First-principles data

When Zn substituting for Pt (site 1 of 3) in Ba2Pt4Ga3Sb in C222 (1 in 12) is calculated with HSE06, the substitution energy E_sub is 1.32 eV.
When S replacing P in Ga2PSb in I-42d, No. 122 (1/10 substitution) is calculated with LDA (remark: doubtful: it includes the strain energy of another functional's geometry), the substitution energy E_sub is 0.26 eV.
We ran PET-OMat-S (machine-learned potential) on Cd replacing Pd in Sc3Pd2Zn7 in C2/m, No. 12 (1/6 substitution) and found that its substitution energy E_sub is 0.99 eV.
We ran HSE06 on Sb substituting for Si in HfSiC2 in P-4m2 (1 in 8) and found that its substitution energy E_sub is 2.20 eV.
When O replacing Cl (site 4 of 4) in Li3CuCl4 in R3m, No. 160 (1/16 substitution) is calculated with HSE06 (remark: doubtful: it includes the strain energy of another functional's geometry), the substitution energy E_sub is 1.55 eV.
We ran rMS-RPBEl on Si substituting for In (next to 1 As and 3 Sb) in In3Ga2AsSb4 in P1 (1 in 9) (remark: doubtful: it includes the strain energy of another functional's geometry) and found that its substitution energy E_sub is 1.13 eV.
We ran vdW-DF-cx on Cd replacing In in InGa3 in P4mm, No. 99 (1/8 substitution) (remark: doubtful: it includes the strain energy of another functional's geometry) and found that its substitution energy E_sub is 0.05 eV.
When F replacing O in anti-CdI2-type Ti2O in P-3m1, No. 164 (1/9 substitution) is calculated with PBEsol, the substitution energy E_sub is 2.26 eV.